Crystal; Symmetry; System; Functional; Remark; Result
RuO4 adsorbed on H-terminated Si(110), with one H on each top Si atom; -; coverage 0.80 per nm², reacted: split into RuO3H (with H from the surface, on Si) and O (on Si), 1 Ru-O bond opened; RPBE-D3//r2SCAN+rVV10; "not checked against measurements; other products may be lower"; reactive adsorption energy from the gas (negative if exothermic) -4.26 eV
h-BN; P63/mmc, No. 194; complex formed by an Al substitutional on B and an O substitutional on N (Al_{B}–O_{N}), at the measured lattice, charge 0, spin 1/2, about Cs symmetry, nucleus: O with 2 B at 1.43 Å and 1 Al at 1.88 Å, part of the defect, 3.26 Å from the atom with the most spin; HSE06; -; "principal ¹⁷O hyperfine value (smallest in size) -49.4 MHz; principal ¹⁷O hyperfine value (middle in size) -49.7 MHz; principal ¹⁷O hyperfine value (largest in size) -70.1 MHz; core-polarization part of the isotropic ¹⁷O hyperfine coupling 4.48 MHz"
pristine Cu(111); -; "Cd atom (in CH3Cd; bonded to C, and to 3 Cu of the surface) of reacted CdMe2 (split into CH3Cd (on Cu) and CH3 (on Cu)), at a coverage of 1.14/nm²"; PBEsol ΔSCF on r2SCAN+rVV10 geometries; "its lab check passed, but had no case like this; its calibration, in a metal, may not carry over; other products may be lower"; core-level Cd 3d5/2 binding energy (from the Fermi level, calibrated to one measured line) 404.72 eV
amorphous indium-gallium oxide (1:2 In:Ga); -; O atom (bonded to 3 Ga at 1.84 to 2.01 Å), melt-quench model no. 4, without defects; r2SCAN with semicore states; "such values missed their lab check; a learned potential made the glass"; quadrupole coupling C_Q of ¹⁷O 5.28 MHz
regular Si-O bond near the interface of HfO2/SiO2 on Si(110); -; 1.0 Å into the amorphous SiO2 from interface 1, the upper (110) face of Si against SiO2, total charge 0, reaction: among the atoms of Si-O + H2O, a step that breaks O-H and forms O-H, O-Hf and Si-O; RPBE + transition-state theory with a kT/h prefactor; "one path at one site in one model; a more direct path may be much lower; may include a change elsewhere in the stack; not checked against measurements"; "log10 of the zero-point-corrected forward rate per second (at 125 °C) 5.5; log10 of the zero-point-corrected forward rate per second (at 400 °C) 8.8; log10 of the zero-point-corrected reverse rate per second (at 125 °C) 10.6; log10 of the zero-point-corrected reverse rate per second (at 400 °C) 11.8"
gaseous SiF3(hmds); -; name: (bis(trimethylsilyl)amino)trifluorosilane; ωB97M-V//ωB97X-D3(BJ); -; "N 2p share of the orbital emptied by vertical ionization 52 %; C 2p share of the orbital emptied by vertical ionization 33 %; root-mean-square radius of the orbital emptied by vertical ionization 2.1 Å"
substitutional Sb_Si at the coincidence-site interface of C54-structure TiSi2(001) with bcc-Ta(110); -; substituting on the most compressed Si site, one solute atom per 1.18 nm², matched at 6:15 surface cells, rotated by 10.7°, Ta strained by 1.6% and 0.2%, with a the shortest axis and c the longest; r2SCAN; "not checked against measurements; an idealized interface, with no sites tried inside the Ta"; segregation energy from a substitutional site in bulk TiSi2 (negative if bound) 0.44 eV
molybdenum (211) surface, bare before adsorption, with 16.5 × 10¹⁴ Br atoms/cm² adsorbed; -; removal of one surface atom as MoBr2(g), simulation cell with a 0.97 nm² cross-section parallel to the surface; r2SCAN+rVV10; "not checked against measurements; a rebuilt layer, which a real surface needn't reach; an upper bound"; removal energy (at the easiest site found, with any ligands taken from the surface) 3.80 eV
WO3 in the amorphous state; -; reaction W-O + HCl → W-Cl + H-O of one molecule with one W-O bond, at the bond with the lowest TS energy found; rev-vdW-DF2 on r2SCAN+rVV10 geometries; "barely checked against measurements; a learned potential made the glass; its cells are open ones, with large voids; probably about 0.2 eV too low, to judge by coupled cluster on molecules; the search is unsure in glasses with a metal; the molecule may have easier ways to react; the attacked bond doesn't fully break"; activation barrier (from the molecule's lowest state beside the bond) 0.22 eV
Zn2SnO4 (P4122) with W on 25% of the Sn sites (3.1×10²¹ cm⁻³); -; periodic array of neutral dopants, at the undoped r2SCAN lattice, no spin-orbit coupling; HSE06 on r2SCAN geometries; not checked against measurements; "mean energy of the majority-spin W d level in the conduction band (above the valence band edge) 5.01 eV; bottom of the majority-spin W d level in the conduction band (above the valence band edge) 4.59 eV; top of the majority-spin W d level in the conduction band (above the valence band edge) 5.18 eV; filling of the majority-spin W d level in the conduction band 0.0 %; share on W of the majority-spin W d level in the conduction band 72 %"
pristine Ta(110); -; ordered monolayer of the phosphonic acid C11H25O3P (R-PO(OH)2 → RPO3H* + ½ H2, R = undecyl), 3.72 molecules per square nanometre, with 2 in the computational cell; rev-vdW-DF2; -; "number of gauche bonds in the tails 0 per cell; mean number of bonds to the surface 3 per molecule; mean bond length from the molecule's O to the surface's Ta 2.25 Å"
ordered Hf0.5Zr0.5O2; Pc, No. 7; La substitutional on Zr (La_{Zr}), spin-polarized, total moment 2 μB at charge state +1 and 1 μB at charge state 0; r2SCAN + one-dimensional multiphonon theory with HSE06 coupling; "the same atoms are lower as another defect; one charge would lose its carrier to a band; the host also self-traps holes; from an extrapolated curve; such values missed their lab check badly, and real capture can be far faster"; direct multiphonon capture cross-section at 300 K (hole capture at charge 0) 6.2e-18 cm²